Calculated properties

crystal & space group & system & method & remark & result \\
\hline
GaInBP$_{3}$ & Cm & (010) face, d$_{slab}$ = 9.1 Å & HSE06 & - & theoretical E$_{g}$^dir 1.739 eV \\
Sn$_{2}$CdBeAs$_{4}$ & I$\bar{4}$ & (100) face, d$_{slab}$ = 14.5 Å & r2SCAN+rVV10 & doubtful: it includes the strain energy of another functional's geometry & specific surface energy 0.92 J m-2 \\